Simulation summary

r²SCAN+rVV10 predicts that the etch step (*Si)2(*SiH)CH + HCl(g) → (*Si)(*SiH)CH2 + *SiCl (HCl breaking the C-Si back bond; C in place of the reacting Si atom) on silicon (100) surface in the 2×1 reconstruction with one hydrogen atom at each end of every dimer (1.18 nm² cell) has a C-H distance at the transition state (a bond that the reaction forms) of 1.26 Å, a Si-Cl distance at the transition state (a bond that the reaction forms) of 2.84 Å, a H-Cl distance at the transition state (a bond that the reaction breaks) of 1.79 Å, a C-Si distance at the transition state (a bond that the reaction breaks) of 2.32 Å and a lower bound on the transition state's imaginary frequency of 470 cm-1.
harmonic transition-state theory on RPBE//rev-vdW-DF2 gives the reaction Hacac* → acac* + H* on Si-terminated CoSi2(111) (Hacac: acetylacetone (enol), acac: acetylacetonate) a log10 of the backward rate constant in s⁻¹ (300 °C, per site at unit coverages) of 4.9 and a log10 of the reaction probability per collision from the gas (300 °C) of -11.2.
DFT-r2SCAN predicts that Cl at the Ir(111)/Ti(0001) coincidence interface (one solute atom per 1.02 nm², matched at 16:13 surface cells, rotated by 13.9°, Ti strained by 2.7% and 2.7%) (remark: this method missed its lab check; an idealized interface, with no sites tried inside the Ti; the interface's composition is only metastable; a lower structure may exist; a lower, rearranged form isn't counted; the conductor would break within itself first) has a Rice-Wang change in the work of separation per solute atom (negative if embrittling) (solute on the Ir fracture surface) of -4.14 eV and a change in the work of separation per area (solute on the Ir fracture surface) of -0.65 J/m².
ωB97X-D3(BJ) gives gaseous GeH2(NMe2)⁻ (singlet, anion of: (dimethylamido)dihydridogermanium) a Hirshfeld charge on the Ge atom of -0.23 e, a least positive Hirshfeld charge on one lone H on the central Ge of -0.17 e, a most positive Hirshfeld charge on one lone H on the central Ge of -0.16 e and a Hirshfeld charge on the dimethylamido ligand of -0.44 e.
r²SCAN-D4//ωB97X-D3(BJ) predicts that gaseous Hf(O)H2 (name: dihydridooxohafnium) (remark: not checked against measurements) has a vertical ionization energy of 10.04 eV, an adiabatic ionization energy (the cation is rearranged) of 7.41 eV, a vertical electron affinity of 1.48 eV, an adiabatic electron affinity of 1.51 eV and an anion vertical detachment energy of 1.63 eV.
r²SCAN+rVV10 gives a free-standing (100) slab of monoclinic (P21/c) HfO2 with 12 cation layers (bare) (remark: not checked against measurements) a mean bond length of O bound to 2 cations (at the surface) of 1.97 Å, a mean Bader charge of O bound to 2 cations (at the surface) of -1.22 e, a mean bond length of O bound to 4 cations (at the surface) of 2.23 Å and a mean Bader charge of O bound to 4 cations (at the surface) of -1.38 e.
r²SCAN+rVV10 with HSE06 band edges gives a Co_i center in wurtzite CdS (P6_3mc, hexagonal) (remark: a lower state may be missing; less sure for a partly filled d or f shell) a transition level above valence band (+2/+1) of 0.84 eV and a transition level below conduction band (+2/+1) of 1.39 eV.
CCSD(T)//ωB97X-D3(BJ) gives the gas-phase dissociative electron attachment e⁻ + CH2FCF2 → CH2=CF2 + F⁻ (parent molecule: 1,1,2-trifluoroethyl radical) (remark: not checked against measurements) a thermochemical threshold energy at 0 K of -1.44 eV.